transition-state theory on HSE06-D3(BJ)//r2SCAN+rVV10 predicts that the reaction O-H* + HfCpCl3 → O-HfCl3* + CpH (HfCpCl3 = trichloro(cyclopentadienyl)hafnium) on amorphous Ta$_2$O$_5$ with 4.7×10¹⁴ OH/cm² (A = 1.27 nm², P = 10 Pa) (remark: r2SCAN+rVV10 missed its lab check on sticking probabilities; includes a surface proton's move; one patch of a glass that a learned potential made; other bonds change too; the slab has a lower form; with estimated vibrations) has a log10 of the net rate per site in s⁻¹, ignoring competing reactions (150 °C) of -3.8, a log10 of the net rate per site in s⁻¹, ignoring competing reactions (250 °C) of -0.7, a log10 of the net rate per site in s⁻¹, ignoring competing reactions (350 °C) of 1.4 and a log10 of the net rate per site in s⁻¹, ignoring competing reactions (450 °C) of 2.5.
ωB97M-V/SMD//B3LYP-D4 gives aqueous-phase Si–N bond cleavage by H2O in the silicon nitride model cluster Si(OH)$_3$-NH$_2$ (associative pathway in pure water, 6 extra explicit H2O) (remark: this method missed its lab check) an electronic energy of the reactant complex relative to the separated reactants of -56.3 kJ/mol, an electronic energy of the first transition state relative to the separated reactants (Si-O forms) of -24.9 kJ/mol, an electronic energy of the first intermediate relative to the separated reactants (adduct) of -28.6 kJ/mol, an electronic energy of the second transition state relative to the separated reactants (H transfer) of -22.0 kJ/mol, an electronic energy of the second intermediate relative to the separated reactants (adduct) of -18.3 kJ/mol and an electronic energy of the third transition state relative to the separated reactants (2 H transfers) of -14.6 kJ/mol.
HSE gives Cl$_{\mathrm{i}}$ in diamond cubic Si (most favourable atomic arrangement for each defect charge) a transition level above the valence band top at a hydrostatic volume change of -1.5% (+1/0) of 1.029 eV, a transition level above the valence band top at a hydrostatic volume change of +1.5% (+1/0) of 1.071 eV, a transition level above the valence band top at -2% biaxial strain in the (001) plane in the most favourable orientation (+1/0) of 0.885 eV, a transition level above the valence band top at -1% strain under uniaxial stress along [110] in the most favourable orientation (+1/0) of 0.977 eV and a transition level above the valence band top at +1% strain under uniaxial stress along [110] in the most favourable orientation (+1/0) of 1.031 eV.
HSE06 on r2SCAN geometries gives an O atom (neighbours Ga at 1.79 Å (which has 4 O), Zn at 2.08 Å (4 O), In at 2.21 Å (6 O), In at 2.28 Å (5 O); 2.61 Å from the defect) at interstitial H (charge -1; as H on metal; nearest metals In at 1.8 Å, Zn at 2.0 Å, Zn at 2.4 Å, Zn at 2.5 Å and In at 3.2 Å) in amorphous InGaZnO4 of low density (5.24 g/cm³) (remark: such values missed their lab check; a learned potential made the glass; usually not the lowest form at this charge) a quadrupole coupling C_Q of ¹⁷O of -4.05 MHz and a field-gradient asymmetry η of 0.26.
r2SCAN+rVV10 on rescaled rev-vdW-DF2 geometries gives Co/Si-terminated CoSi(100) with one Si atom 4.4 Å below the surface replaced by Ti (remark: the same calculation in rev-vdW-DF2 missed its lab check on pure metals; the slab may have a lower magnetic state; the clean slab may be magnetic) a substitution energy (Ti taken from solid Ti, Si returned to solid Si) of 0.26 eV.
r²SCAN gives an In atom (bonded to 5 O; 3.64 Å from the defect) at an O vacancy (charge 0; the missing O was bonded to 4 In; nearest metals In at 1.9 Å, In at 2.1 Å, In at 2.2 Å, Ga at 3.3 Å and In at 3.6 Å) in amorphous In-Ga-O with In:Ga = 1:2 (remark: such values missed their lab check, which had only other elements; a learned potential made the glass) a quadrupole coupling C_Q of ¹¹⁵In of 114 MHz and a field-gradient asymmetry η of 0.87.
r2SCAN+rVV10 on r2SCAN geometries predicts that an extra Ru atom in amorphous Si3N4 (charge +1, mean over cells) (remark: not checked against measurements; a learned potential made the glass; the guest binds to a flaw of the glass in some cells; a lower path may be missing) has a barrier to migrate 10 Å from its lowest site of 3.81 eV.
RPBE predicts that diffusion of the Si vacancy along the coincidence interface of Si-terminated CoSi2(111) with N-terminated WC-type TaN(0001) (matched at 7:12 surface cells, rotated by 10.9°, TaN strained by -2.2% and -2.2%) (remark: the same calculation in r2SCAN missed its lab check; an idealized interface; a lower structure may exist; the clean interface may be only metastable) has a migration barrier (along [-101]) of 2.08 eV, a migration barrier (along [1-21]) of 2.08 eV, a migration barrier in the easiest direction minus the bulk's of 0.44 eV and a migration barrier in the easiest direction minus the bulk's, plus the segregation energy of -0.82 eV.
ωB97M-V//r2SCAN+rVV10 predicts that the reaction O-SiMe2(NMe2)* + H → O-SiMe(NMe2)(CH2)* + H2 (hydrogen abstraction by a radical; following O-H* + SiMe2(NMe2)2 → O-SiMe2(NMe2)* + HNMe2; the grafted Si is bonded to one O of the surface) on α-cristobalite SiO2(101) with 4.9 single silanols per nm² (1.63 nm² cell) (remark: not checked against measurements) has an activation barrier (from the adsorbed state) of 0.49 eV, a transition-state energy (relative to the separated reactants) of 0.50 eV, a reverse barrier (from the adsorbed products) of 0.57 eV and an overall barrier (largest rise from any state to a later one, desorption included) of 0.50 eV.
harmonic transition-state theory on rev-vdW-DF2 gives loss of one I atom from adsorbed SiI$_2$N(CH$_3$)$_2$ to the surface, forming SiIN(CH$_3$)$_2$* and I*, on Si-terminated TaSi$_2$(10$\bar{1}$2) (remark: this method missed its lab check on barriers; the surface itself rearranges) a log10 of the backward rate constant in s⁻¹ (300 °C, per site at unit coverages) of 3.8.
HSE predicts that v$_{\mathrm{In}}$ in zinc-blende InP (space group F$\bar{4}$3m) (charge -1, spin 1, about C2v symmetry, nucleus: In with 4 P at 2.53 to 2.59 Å, 4.86 Å from the atom with the most spin, mean of 4 alike) (remark: a lower, rearranged state exists; the ground state is unsure; the isotropic part lacks core polarization) has a principal ¹¹⁵In hyperfine value (smallest in size) of 11.6 MHz, a principal ¹¹⁵In hyperfine value (middle in size) of 11.8 MHz and a principal ¹¹⁵In hyperfine value (largest in size) of 17.2 MHz.
transition-state theory on optB88-vdW//r2SCAN+rVV10 predicts that the reaction Ru(EtCp)2 → C14H17Ru* + H* (by C-H scission; Ru(EtCp)2 = bis(ethylcyclopentadienyl)ruthenium) at a full inhibitor layer of aniline (bound by aniline + OH* → C6H6N* + H2O; 3.6 per nm²) on wurtzite CoO(0001) with 5.7 bridging OH per nm² (a model of cobalt's native oxide) (1.40 nm² cell, gas at 10 Pa) (remark: not checked against measurements; an unconfirmed saddle; this method nearly closes the oxide's gap; with estimated vibrations) has a Arrhenius activation energy of the reaction from the adsorbed state (250 °C) of 1.58 eV, a log10 of the rate constant of the reaction from the adsorbed state in s⁻¹ (250 °C) of -2.1 and a log10 of the forward rate per site in s⁻¹, ignoring the reverse reaction (250 °C) of -8.0.
r²SCAN gives Si$_{\mathrm{In}}$ in bixbyite In$_2$O$_3$ (space group Ia$\bar{3}$) (S$_6$ site of the In sublattice, net charge +1) an on-site force constant of Si (softest direction) of 16.1 eV/Å², an on-site force constant of Si (intermediate direction) of 19.1 eV/Å² and an on-site force constant of Si (stiffest direction) of 19.1 eV/Å².
HSE06 on r2SCAN geometries gives the T2 (I3) stacking fault on (0001) in BeO (space group P6$_3$mc) (remark: not checked against measurements) a fault energy of 84.7 mJ/m².
G₀W₀@r2SCAN + r2SCAN relaxation energies predicts that In$_{\mathrm{Al}}$ in normal spinel MgAl$_2$O$_4$ (remark: may be too deep; the host's gap may be too narrow; not converged with the cell's size; not checked against measurements) has a transition level above valence band (0/-2) of 7.68 eV.
PBEsol ΔSCF on r2SCAN+rVV10 geometries predicts that a Ru atom (bonded to 7 C) of intact adsorbed tricarbonyl(2,3-dimethylbutadiene)ruthenium on clean (100)-oriented TiN surface (adsorbate coverage of 0.86 per nm²) (remark: not checked against measurements; less sure for a transition metal in a compound) has a core-level Ru 3d5/2 binding-energy shift (relative to Ru bonded to 7 C in gaseous Ru(dmbd)(CO)3, after adding the adsorbate-free surface's work function) of -3.14 eV.
GGA-PBEsol gives the band of the N-H stretch of hydrogen-bonded NH3 bonded to Al (the higher in wavenumber of 2 such; 3 modes per cell) on AlN(0001), with NH2 on three in four of the top Al atoms and NH3 on the rest (1.0 nm² cell) (remark: not checked against measurements; the slab has an unscreened polarization field) an infrared intensity (per cell, field normal to the surface) of 0.5 km/mol.
r2SCAN+rVV10 predicts that the 180° (010) wall between ferroelectric domains of Pca21 orthorhombic Hf$_{0.5}$Zr$_{0.5}$O$_2$ (with the tetragonal pattern reversed and the polar layers in register, which is locally Pbca, cations ordered in planes that alternate along c, at -2% biaxial strain across the polar axis) (remark: not checked against measurements) has a calculated band gap (of a single domain, on the supercell's k-mesh) of 4.5 eV, a calculated band gap (with the walls, on the supercell's k-mesh) of 4.5 eV, a valence band edge relative to a single domain's of -0.01 eV and a conduction band edge relative to a single domain's of -0.03 eV.
ωB97M-V//ωB97X-D3(BJ) predicts that the gas-phase dissociative ionization e⁻ + Ni(CO)2(N2) → Ni(CO)(N2)⁺ + CO + 2 e⁻ (remark: not checked against measurements; far from the other functionals; the double hybrid and the other functionals disagree) has a thermochemical threshold energy at 0 K of 8.20 eV.
LC-ωPBE-D3(BJ)/SMD//B3LYP-D4 gives the aqueous cleavage of the Si-N bond of Si(SiH3)(NH2)2-NHSiH3 (a cluster model of silicon-rich nitride) by water (associative pathway in pure water, 3 extra explicit H2O) (remark: this method missed its lab check; the change with temperature is unreliable; ωB97M-V's Si-N barriers are far below those from measured etch rates) a log10 of the Eyring rate per bond in s⁻¹ (80 °C, in pure water) of 1.2 and a log10 of the Eyring rate per bond in s⁻¹ (160 °C, in pure water) of 1.7.
RPBE//r2SCAN+rVV10 predicts that the ligand transfer F* + SiCl3(CH3) → Cl* + SiFCl2(CH3), which hands Cl to a top Hf atom (originally bonded to 5 F and 3 O) on fluorinated ($\bar{1}$11) facet of m-HfO$_2$ carrying 18.3 F per square nanometre (in-plane supercell area: 1.31 nm2) (remark: r2SCAN+rVV10 missed its lab check on barriers; the product has a lower form; the starting site has a lower form; the surface is metastable, as it has a lower form) has an overall barrier (largest rise from any state to a later one, desorption included) of 1.89 eV.
rev-vdW-DF2//r2SCAN+rVV10 predicts that Mo(CO)6 adsorbed on a full inhibitor layer of acetylacetone (enol) (bound by Hacac → C5H7O2* + ½ H2; 3.3 per nm²) on bare molybdenum(110) (1.54 nm² periodic slab model) (remark: not checked against measurements) has a molecular adsorption energy (negative if bound) of -0.38 eV.
transition-state theory on rev-vdW-DF2//r2SCAN+rVV10 (no better than guessing on published processes) gives the initial uptake of tricarbonyl(cycloheptatriene)molybdenum after the inhibitor butanal (100 Pa; a layer with a one-molecule gap in each cell wherever it stays) on clean TiN(100) versus amorphous SiO$_2$ with a surface OH density of 4.1 per nm² (precursor partial pressure 10 Pa) (remark: this method missed its lab check on sticking probabilities; first steps on ideal surfaces, not a film's selectivity; one patch of a glass that a learned potential made; the limits are for a further step that takes 1 s or no time; the slab has a lower form; this approach missed its lab check on selectivity; uptake on SiO2 may be too low; uptake on TiN(100) is rough) a lower limit of log10 of the uptake rate on TiN(100) over that on SiO2 (150 °C) of -21.5, a lower limit of log10 of the uptake rate on TiN(100) over that on SiO2 (250 °C) of -17.6, a lower limit of log10 of the uptake rate on TiN(100) over that on SiO2 (350 °C) of -15.0, a upper limit of log10 of the uptake rate on TiN(100) over that on SiO2 (150 °C) of -19.7, a upper limit of log10 of the uptake rate on TiN(100) over that on SiO2 (250 °C) of -13.7 and a upper limit of log10 of the uptake rate on TiN(100) over that on SiO2 (350 °C) of -9.7.
detailed balance with unit sticking on rev-vdW-DF2 gives BBr$_3$/W(110) (remark: this method missed its lab check on binding energies; some starts fell apart, so it may be short-lived) a log10 of the desorption rate constant in s⁻¹ (200 °C) of 8.7, a log10 of the desorption rate constant in s⁻¹ (300 °C) of 10.0 and a log10 of the desorption rate constant in s⁻¹ (400 °C) of 10.8.
HSE06 on r2SCAN geometries gives an O atom (bonded to 1 In, 1 Ga and 1 Zn at 1.81 to 2.11 Å) in non-crystalline In–Ga–Zn oxide with [In]:[Ga]:[Zn] = 1:3:2 (no defects, quench #2) (remark: such values missed their lab check; a learned potential made the glass) a quadrupole coupling C_Q of ¹⁷O of 3.01 MHz.
TASK predicts that coherently strained In$_{0.5}$Al$_{0.5}$As on In$_{0.5}$Ga$_{0.5}$As(001) (interface #1) (remark: the alloy is an ordered stand-in; not checked against measurements) has a conduction band offset (CBM of In0.5Al0.5As less that of In0.5Ga0.5As) of 0.80 eV.
ωB97X-D3(BJ) predicts that the gas-phase reaction Si(OCH3)3(CH2CH2CH3) + Si(OH)(OSiH3)3 → Si(OCH3)2(CH2CH2CH3)(OSi(OSiH3)3) + CH3OH (second reactant: a molecular model of a lone silanol; surface modeled: silica) has a reaction entropy at 298 K and 1 bar of -62.1 J/(mol K) and a zero-point contribution to the reaction enthalpy of 3.9 kJ/mol.
scalar-relativistic LDA gives the Na + Lu system (two neutral atoms in free space) (lowest unrestricted SCF solution located) (remark: unlike r2SCAN's) a net number of unpaired spins (0.8 Å apart) of 2, a net number of unpaired spins (0.9 Å apart) of 2, a net number of unpaired spins (1 Å apart) of 2, a net number of unpaired spins (1.1 Å apart) of 2, a net number of unpaired spins (1.2 Å apart) of 2 and a net number of unpaired spins (1.3 Å apart) of 2.
r2SCAN+rVV10 gives perovskite SrTiO$_3$ with 2 substitutional Ga_Ti and 1 V_O in 8 formula units (lowest arrangement found, stress-free, space group Pmm2, pseudocubic axes a ≤ b ≤ c) (remark: not checked against measurements; its symmetry isn't settled) a lattice constant a of 3.881 Å, a lattice constant b of 3.883 Å, a lattice constant c of 3.902 Å, a volume per formula unit of 58.80 Å³ and a mean bond angle at the anions that join octahedra of 173.7 degrees.
r²SCAN predicts that an O atom (bonded to 1 In, 1 Ga and 2 Zn; 3.41 Å from the defect) at an O vacancy holding one H (charge +1; as H on metal; the missing O was bonded to 1 Ga and 2 Zn; nearest metals Ga at 1.9 Å, Zn at 2.0 Å, Zn at 2.3 Å, In at 3.0 Å and Ga at 3.4 Å) in non-crystalline In–Ga–Zn oxide with [In]:[Ga]:[Zn] = 5:1:3 (remark: not checked against measurements; a learned potential made the glass; without the cell's charged background, about 0.2 eV higher per unit of positive charge; with the core hole its sign may differ) has an initial-state O 1s binding-energy shift (relative to its element's mean in the defect-free film) of 0.47 eV and an initial-state O 1s binding-energy shift (relative to the same atom without the defect) of 0.06 eV.
r²SCAN predicts that an unsupported 0.8-nm-thick nanosheet with (0001) faces, made of MoP (space group P$\bar{6}$m2) (5-atomic-layer slab, Mo termination on both surfaces, ordered O overlayer adsorbed on the upper one at a coverage of 5.5 atoms/nm²) (remark: not checked against measurements; for the clean film: magnetic here, unlike the bulk, perhaps spuriously) has an adsorption energy per O atom (against ½ O2, negative if bound, without zero-point energy) of -4.34 eV.
ωB97X-D3(BJ) predicts that gaseous As(SH)⁻ (doublet, anion of: (sulfanyl)arsenic) has a zero-point energy of 0.234 eV.